At the HSE06 hybrid DFT level, MgRh₂NiC in P4/mmm, #123 (remark: without LO-TO splitting) shows a highest optical phonon frequency at Γ of 479 cm⁻¹.
According to DFT (PBEsol), AgNi₂VS₄ in P-42m, #111 has a density of electronic states g(E) within roughly 0.2 eV on either side of the Fermi level of 0.803 states/eV per atom, a degree of spin polarisation around EF of -45.70 %, a VRH shear modulus G of 15.69 GPa, a modulus of elasticity (Hill average) of 42.29 GPa, a C11 of 99.94 GPa and a C12 of 20.55 GPa.
According to GAM, HfPd2Mg in P63/mmc has a heat of formation of -0.33 eV/atom.
According to r2SCAN+D4, Lu₃O₄Br in P4/mmm, #123 (remark: doubtful: it includes the strain energy of another functional's geometry) has a heat of formation of -3.50 eV/atom.